Calculated properties

| Compound | Symmetry | System | Method | Remark | Change in relaxed work of separation per Cu atom (bulk-to-surface segregation energy, negative if embrittling) [eV] | Relative change in relaxed W_sep vs. the pure crystal [%] |
|---|---|---|---|---|---|---|
| Rh | Fm-3m, no. 225 | brittle cleavage along a (111) sheet of Cu solutes occupying Rh lattice sites, Γ_Cu = 4.0 nm⁻² (1 per 4 primitive 2D cells), cell charge q = 0, cleaved between atomic planes spaced by 2.19 Å | r²SCAN | this method missed its lab check; r2SCAN probably overstates the clean faces' magnetism | -0.29 | -4.0 |